Simulation summary

r²SCAN run on Cs3RbPd2Te2Se2 [P1, #1] finished: hole mass (harmonic mean over directions) = 1.327 m_e, highest zone-centre vibration of the computed cell = 210.1 cm⁻¹, energy of mixing from Cs3RbPd2Te4 and Cs3RbPd2Se4 in the C2 structure = 14.67 meV/atom
r2SCAN+rVV10 run on GeBi4STe6 [P-3m1, #164] finished: hole mass (harmonic mean over directions) = 0.186 m_e
HSE06+D3(BJ) run on BiSb3S4Se2 [Cm] finished: hole mass (harmonic mean over directions) = 0.288 m_e, highest zone-centre vibration of the computed cell = 284.4 cm⁻¹
TASK run on Co4As4SeS3 [R3, #146] finished: hole mass (harmonic mean over directions) = 0.485 m_e
GGA-PBEsol run on K3Sc3Se2STe3 [Cm, #8] finished: hole mass (harmonic mean over directions) = 0.308 m_e, shear modulus (Hill average) = 24.18 GPa, Young's modulus (Hill average) = 60.12 GPa, highest zone-centre vibration of the computed cell = 271.2 cm⁻¹, energy of mixing from KScSeTe and KScSTe in the R3m structure = 0.767 meV/atom, Poisson's ratio (Hill average) = 0.243
r²SCAN run on SrWS4 [I41/a, #88] finished: hole mass (harmonic mean over directions) = 1.471 m_e
GGA-PBEsol run on La2YScO6 [R3, #146] finished: hole mass (harmonic mean over directions) = 1.508 m_e, shear modulus (Hill average) = 47.49 GPa, Young's modulus (Hill average) = 127.0 GPa, highest zone-centre vibration of the computed cell = 569.4 cm⁻¹, energy of mixing from LaScO3 and LaYO3 in the R-3 structure = 5.912 meV/atom, Poisson's ratio (Hill average) = 0.338
LMBJ run on MgCu2GeTe4 [I-42m, #121] finished: hole mass (harmonic mean over directions) = 0.236 m_e
SCAN run on LiSr2AsO [P4/mmm, #123] (remark: doubtful: the gap is so narrow that the bands may be inverted) finished: hole mass (harmonic mean over directions) = 0.183 m_e
WC run on HfAuAl [F-43m, #216] (remark: doubtful) finished: hole mass (harmonic mean over directions) = 1.086 m_e
HSE run on Ag2CdGeTe4 [I-4, #82] finished: hole mass (harmonic mean over directions) = 0.199 m_e
MS0 run on LaAuOS [Cmme, #67] finished: hole mass (harmonic mean over directions) = 0.292 m_e